orthorhombic Co2Br5Cl (Amm2) by PET-OMat-S (machine-learned potential) (remark: doubtful: it includes the strain energy of another functional's geometry) → E_mix (ref. CoCl3 and CoBr3, both P63/mcm) -0.938 meV atom⁻¹
trigonal K2PtSi2(11-20) surface (P-3m1), 5.7 Å thick film by r²SCAN (remark: doubtful: the cells may differ in a second way, such as a distortion that only some of them made, so their differences needn't come from the stated change) → surface energy 0.20 J m⁻²
trigonal CaBe2As2(11-20) surface (P-3m1), 7.6 Å thick film by optB86b-vdW → electron affinity (EA) 2.91 eV
monoclinic HfSSe (P2/m), ultrathin sheet, layer count 2 by optB88-vdW → CBM effective mass 0.33 mₑ
CuAu-ordered Ga2PAs by GGA-PBEsol → lattice parameter a 3.923 angstrom, unit cell dimension c 5.550 angstrom
4H-ZnS, neutral F_i, (0001) biaxial strain ε = +2.4%, 32-atom cell, S-rich limit by LDA (remark: doubtful: it includes the strain energy of another functional's geometry) → energy of formation -1.28 eV
wurtzite MgS(10-10) surface, 7.0 Å thick film by r²SCAN → surface energy 0.61 J m⁻²
In2CTe (R3m), (11-20) surface, 4.0 Å film by PBE+D4 (remark: doubtful: it includes the strain energy of another functional's geometry) → surface energy 0.58 J m⁻²
trigonal Cd3ZnSe2Te2 (P3m1), Cu_Zn, site fraction 1/4 by revPBE (remark: doubtful: the moment doesn't fit the electron count, so bands are partly filled on this k-mesh) → net spin magnetization integrated over the cell 0.530 μ_B, maximum local spin moment 0.164 μ_B
hexagonal HfRhGe (P-62m) by r²SCAN → mean atomic volume 16.4 Å³/atom
ZrS2, neutral V_Zr in a sheet, calculated in a cell of 36 atoms by GGA-PBEsol → electron affinity (EA) 5.30 eV
Ag2In3 (P-3m1), (10-10) surface, 12.2 Å film by GGA-PBEsol → average nearest-neighbour interatomic distance 2.816 angstrom, geometric slab thickness excluding atomic radii 10.89 angstrom, smallest interatomic separation 2.757 angstrom
tetragonal Hf3NbO8 (I-42m), neutral V_O (10-fold site), calculated in a cell of 24 atoms by GGA-PBE (remark: doubtful) → electronic DOS in a window of about ±0.4 eV centered on the Fermi energy 0.302 states/eV per atom
ScMn2 Laves phase(10-10) surface, 4.2 Å thick film by r²SCAN (remark: doubtful) → electronic DOS in a window of about ±0.2 eV centered on the Fermi energy 1.025 states/eV per atom
CsTlP2S6 (Imm2), (100) surface, 7.1 Å film by GGA-PBEsol → surface energy 0.09 J m⁻²
trigonal Al2Cu(10-10) surface (P-3m1), 12.3 Å thick film by r²SCAN (remark: doubtful: it includes the strain energy of another functional's geometry) → surface energy 1.21 J m⁻²
InAl3O6 (R3), Zr substituting for Al (site 1 of 3), 1 in 12 by r²SCAN (remark: doubtful: it includes the strain energy of another functional's geometry) → substitution energy 1.60 eV
monoclinic ZrTi3O8 (P2), neutral V_O (site 1 of 4), 24 atoms per supercell, pure elements as reference by GGA-PBEsol → energy of formation 5.67 eV
trigonal CdHg2S3(11-20) surface (P3m1), 8.3 Å thick film by LDA (remark: doubtful: it includes the strain energy of another functional's geometry) → surface energy 0.40 J m⁻²
rutile GeO2(100) surface (P42/mnm), 11.2 Å thick film by PBE+D3(BJ) (remark: doubtful: it includes the strain energy of another functional's geometry) → surface energy 1.17 J m⁻²
monoclinic W4S5Te3 (Pm), neutral V_S (site 1 of 5), 24 atoms per supercell, pure elements as reference by LDA (remark: doubtful: it includes the strain energy of another functional's geometry) → energy of formation 4.06 eV
cubic LuNiP(110) surface (F-43m), 8.2 Å thick film by GGA-PBEsol → ionization potential 3.22 eV
orthorhombic Al4PAs3 (Amm2) by SevenNet-l3i5 (machine-learned potential) → Hill-averaged shear modulus G_H 32.78 GPa, VRH-averaged elastic modulus E 85.34 GPa, maximum zone-centre phonon frequency ω_max of the modelled cell 390.1 cm-1, Poisson's ratio (Hill) 0.301, theoretical Vickers hardness (H_v, empirical model) 4.950 GPa, polycrystalline longitudinal sound velocity 5.893 km s⁻¹
monoclinic Cd9ZnHg2S12 (Cm) by LDA → CBM effective mass 0.08 mₑ